Formula, Theory, Remark, ΔE of reaction with adsorbates at infinite separation [eV]
"loss of one O atom from adsorbed HCHO to the Ir(100) surface, leaving CH₂* and O*", r²SCAN+rVV10//rev-vdW-DF2, not checked against measurements, -0.18